Simulation summary

Calculations on Au_{Al} in luzonite-type Ga₀.₇₅Al₀.₂₅As (alloy with ordered site occupancies) with DD-RSH-CAM yield a distance from the Au atom to its nearest neighbour, As (charge 0) of 2.50 Å, a displacement of the Au atom from the lattice site (charge 0) of 0.02 Å, a distance from the Au atom to its nearest neighbour, As (charge -2) of 2.50 Å and a displacement of the Au atom from the lattice site (charge -2) of 0.01 Å.